First-principles data

* monoclinic V<sub>2</sub>TaNbO<sub>8</sub> in C2/m, No. 12, +3% [100] uniaxial strain, lateral dimensions fixed: GGA-PBE average nearest-neighbor distance 2.014 Å, min. Nb–1NN distance 2.021 Å, longest Nb bond length in the first coordination shell 2.027 Å
* orthorhombic TiNiGe in Pnma, No. 62, (010) in-plane biaxial strain of +2.4%, no out-of-plane cell relaxation: GGA-PBEsol average nearest-neighbor distance 2.458 Å, min. Ni–1NN distance 2.374 Å, longest Ni bond length in the first coordination shell 3.047 Å
* tetragonal ordered Zr<sub>0.5</sub>Hf<sub>0.5</sub>O<sub>2</sub> in I-4m2, No. 119, (001) in-plane biaxial strain of +3%, no out-of-plane cell relaxation: GGA-PBEsol average nearest-neighbor distance 2.114 Å, min. Hf–1NN distance 2.109 Å, longest Hf bond length in the first coordination shell 2.118 Å
* L12 Pt<sub>3</sub>Ni, (001) in-plane biaxial strain of +1%, no out-of-plane cell relaxation: GGA-PBE average nearest-neighbor distance 2.756 Å, min. Ni–1NN distance 2.756 Å, longest Ni bond length in the first coordination shell 2.770 Å
* cubic BaTiO3 in Pm-3m, +4.5% uniaxial strain along [001], other dimensions held: GGA-PBEsol average nearest-neighbor distance 2.174 Å, min. Ba–1NN distance 2.816 Å, longest Ba bond length in the first coordination shell 2.880 Å
* SnPtSe<sub>4</sub>, 2D sheet, uniaxial strain of +2.4% in the sheet plane, transverse to the shortest primitive vector, no Poisson relaxation: GGA-PBE average nearest-neighbor distance 2.580 Å, thickness between the outermost atoms 2.970 Å, min. Pt–1NN distance 2.546 Å, longest Pt bond length in the first coordination shell 2.549 Å
* rhombohedral SnSi<sub>6</sub>C<sub>7</sub> in R3m, No. 160, sheared by +4.5% between the [0001] and [1-100] axes: GGA-PBE average nearest-neighbor distance 1.904 Å, min. Si–1NN distance 1.849 Å, longest Si bond length in the first coordination shell 1.951 Å
* NiO, sheet, on the lattice of SnO: GGA-PBE average nearest-neighbor distance 1.925 Å, thickness between the outermost atoms 0.008 Å, average distance from the Ni site to its 4 nearest neighbors 1.925 Å
* monoclinic PdPtNi<sub>2</sub> in P2/m, No. 10, fixed CoPtNi<sub>2</sub> cell: GGA-PBEsol average nearest-neighbor distance 2.542 Å, average distance from the Pd site to its 12 nearest neighbors 2.553 Å
* K2NiF4-type Sr<sub>2</sub>RuO<sub>4</sub>, sheared by +0.75% between the [100] and [001] axes: GGA-PBE average nearest-neighbor distance 2.132 Å, min. Ru–1NN distance 1.942 Å, longest Ru bond length in the first coordination shell 2.096 Å
* orthorhombic Sn<sub>2</sub>ZrTiO<sub>6</sub> in Pmm2, No. 25, +3% [010] uniaxial strain, lateral dimensions fixed: r²SCAN average nearest-neighbor distance 2.007 Å, min. O–1NN distance 1.719 Å, longest O bond length in the first coordination shell 2.174 Å
* tetragonal LaFeTi<sub>2</sub>O<sub>6</sub> in I-42m, No. 121, fixed LaFeSc<sub>2</sub>O<sub>6</sub> cell: GGA-PBEsol average nearest-neighbor distance 2.086 Å, average distance from the Ti site to its 6 nearest neighbors 2.009 Å
* Sc2Ag5Al in R-3m, -3% uniaxial strain along [11-20], other dimensions held: GGA-PBE average nearest-neighbor distance 2.797 Å, min. Sc–1NN distance 2.793 Å, longest Sc bond length in the first coordination shell 3.339 Å
* Zr4Ti2NbN7 in R-3m, +1% biaxial strain in the (0001) plane, other dimensions held: GGA-PBE average nearest-neighbor distance 2.243 Å, min. Nb–1NN distance 2.236 Å, longest Nb bond length in the first coordination shell 2.236 Å
* GeSb<sub>2</sub>STe<sub>3</sub>, 2D sheet, uniaxial strain of +3% in the sheet plane, transverse to the shortest primitive vector, no Poisson relaxation: r²SCAN average nearest-neighbor distance 2.843 Å, thickness between the outermost atoms 10.78 Å, min. S–1NN distance 2.637 Å, longest S bond length in the first coordination shell 2.899 Å
* triclinic Ga<sub>3</sub>Al<sub>3</sub>AsP<sub>5</sub> in P1, No. 1, sheared by +4.5% between the [100] and [001] axes: GGA-PBE average nearest-neighbor distance 2.375 Å, min. P–1NN distance 2.359 Å, longest P bond length in the first coordination shell 2.428 Å